Computed values

PBE gives Cs₂ZrF₄Cl₂ (P4/mmm) a formation energy per atom of -2.60 eV/atom.

PBE predicts that K₃Co₂Cl₇ (I4/mmm) has a formation energy per atom of -1.24 eV/atom.

Measurements on WO2 (P21/c) find a formation enthalpy of -587 kJ/mol. PBE gives WO₂ (P2₁/c) (remark: doubtful: it includes the strain energy of another functional's geometry) a formation energy per atom of -1.58 eV/atom.

PBEsol gives Al₃Nb₃N₈ (Pm) a formation energy per atom of -0.96 eV/atom.